## homogeneous gas-phase silylation step MoO2I2 + Si2Cl6 → MoO2(SiCl3)I + SiCl3I
PBE0-D3(BJ)//ωB97X-D3(BJ) results
remark: not checked against measurements; a species has a lower, rearranged form
ΔH_r(T = 298 K): 50.3 kJ mol⁻¹

## the gas-phase oxidative addition Ru(cod)(CO)2 + SiH2Cl2 → RuH(SiHCl2)(cod)(CO)2, cod: 1,5-cyclooctadiene
PBE0-D3(BJ)//ωB97X-D3(BJ) results
remark: the same calculation in ωB97M-V missed its lab check on transition metals' reaction enthalpies
ΔH_r(T = 298 K): -155.4 kJ mol⁻¹

## IrCl3 + SiF2 → Ir(SiClF2)Cl2 (insertion, gas phase)
r²SCAN-D4//ωB97X-D3(BJ) results
remark: the same calculation in ωB97M-V missed its lab check on transition metals' reaction enthalpies; strong spin-orbit coupling is left out
ΔH_r(T = 298 K): -334.5 kJ mol⁻¹

## gas-phase protolysis Ru(dmpd)2 + N2H4 → Ru(NH2NH)(dmpd) + Hdmpd, Hdmpd: 2,4-dimethyl-1,3-pentadiene, dmpd: 2,4-dimethylpentadienyl
PBE0-D3(BJ)//ωB97X-D3(BJ) results
remark: the same calculation in ωB97M-V missed its lab check on transition metals' reaction enthalpies
ΔH_r(T = 298 K): 117.6 kJ mol⁻¹

## Hf(CH3O)3I + HI → Hf(CH3O)2I2 + CH3OH (gas-phase protonolysis)
ωB97M-V//ωB97X-D3(BJ) results
remark: this method missed its lab check on transition metals' reaction enthalpies
ΔH_r(T = 298 K): -6.2 kJ mol⁻¹
ΔG of reaction at 100 °C and 1 bar: -10.0 kJ mol⁻¹
ΔG of reaction at 200 °C and 1 bar: -11.5 kJ mol⁻¹
ΔG of reaction at 300 °C and 1 bar: -13.0 kJ mol⁻¹
ΔG of reaction at 400 °C and 1 bar: -14.5 kJ mol⁻¹

## gas-phase reaction Ru(acac)2(CO) + SiH3NHSiH3 → RuH(N(SiH3)2)(acac)2(CO), second reactant: a molecular model of an imide bridge; surface modeled: silicon nitride; acac: acetylacetonate
r²SCAN-D4//ωB97X-D3(BJ) results
remark: not checked against measurements; a species has a lower, rearranged form; the path may end in a higher isomer of the product
ΔH_r(T = 298 K): 64.4 kJ mol⁻¹

## Ta(CH3O)2Br3 + CH3OH → Ta(CH3O)3Br2 + HBr (gas-phase protonolysis)
PW6B95-D3(BJ)//ωB97X-D3(BJ) results
remark: the same calculation in ωB97M-V missed its lab check on transition metals' reaction enthalpies
ΔH_r(T = 298 K): -4.3 kJ mol⁻¹

## BHCl2 + H2 → BH2Cl + HCl (gas-phase protonolysis)
PBE0-D3(BJ)//ωB97X-D3(BJ) results
ΔH_r(T = 298 K): 79.3 kJ mol⁻¹

## exchange reaction TaH3(CH3O)2(g) + BH3(g) → TaH4(CH3O)(g) + BH2OCH3(g)
PW6B95-D3(BJ)//ωB97X-D3(BJ) results
remark: not checked against measurements
ΔH_r(T = 298 K): 50.8 kJ mol⁻¹

## gas-phase insertion Pt(CH3)3Cp + SiCl2 → Pt(SiCl2CH3)(CH3)2Cp
ωB97M-V//ωB97X-D3(BJ) results
remark: this method missed its lab check on transition metals' reaction enthalpies
ΔH_r(T = 298 K): -294.8 kJ mol⁻¹
ΔG of reaction at 100 °C and 1 bar: -220.4 kJ mol⁻¹
ΔG of reaction at 200 °C and 1 bar: -200.2 kJ mol⁻¹
ΔG of reaction at 300 °C and 1 bar: -180.1 kJ mol⁻¹
ΔG of reaction at 400 °C and 1 bar: -160.2 kJ mol⁻¹

## gas-phase protolysis Pt(CH3O)(CH3)(cod) + CH3OH → Pt(CH3O)2(cod) + CH4, cod: 1,5-cyclooctadiene
ωB97M-V//ωB97X-D3(BJ) results
remark: this method missed its lab check on transition metals' reaction enthalpies
ΔH_r(T = 298 K): -6.1 kJ mol⁻¹
ΔG of reaction at 100 °C and 1 bar: 6.3 kJ mol⁻¹
ΔG of reaction at 200 °C and 1 bar: 9.9 kJ mol⁻¹
ΔG of reaction at 300 °C and 1 bar: 13.5 kJ mol⁻¹
ΔG of reaction at 400 °C and 1 bar: 17.1 kJ mol⁻¹